Calculated properties

[HSE06 on r2SCAN geometries] a-InGaZnO4, O atom (of a hydroxyl; neighbours Ga at 1.88 Å (which has 4 O), Ga at 2.06 Å (6 O), In at 2.57 Å (6 O); H at 1.015 Å; 1.01 Å from the defect) at interstitial H (charge -1; as a hydroxyl; nearest metals Ga at 2.4 Å, Ga at 2.5 Å, Ga at 2.7 Å, In at 2.8 Å and Ga at 2.9 Å) (remark: such values missed their lab check; a learned potential made the glass; it may ionize in a larger cell; metals trap two of the electrons, and in HSE06 such forms are almost never as stable as charge +1): ¹⁷O quadrupole coupling constant (C_Q) = 4.68 MHz, EFG asymmetry parameter η = 0.60